Simulation summary

Calculations on the ligand transfer F* + BI3 → I* + BFI2, which hands I to a top Al atom (originally bonded to 3 O and 3 F) on fluorinated α-Al2O3(0001), with 15.3 F per nm² (1.37 nm² cell) with r2SCAN+rVV10 (remark: not checked against measurements; a surface atom is also pulled from its site; the product has a lower form) yield a ΔE_rxn (separated reactants → separated products) of 2.22 eV and an energy of the desorbed gaseous product relative to its adsorbed state of 0.51 eV.
Calculations on SiH2I adsorbed on Ni/Si-terminated NiSi(111) precovered with 1.3 iPr-amd per nm² (1.54 nm² cell, iPr-amd: N,N'-diisopropylacetamidinate) with r2SCAN+rVV10//rev-vdW-DF2 (remark: the same calculation in rev-vdW-DF2 missed its lab check on clean surfaces) yield an energy of formation from SiH4(g), HI(g) and H2(g) of -1.82 eV.